FeB2 (iron diboride) [No. 166] by r²SCAN => density ρ 5.47 g/cm3, ΔE vs. competing phases 78 meV/atom, cohesive energy per atom 5.78 eV per atom, N(EF) 0.32 per eV per atom
Fe4HfSc [No. 216], (311)-oriented surface by r²SCAN => surface energy σ 2.3 J/m²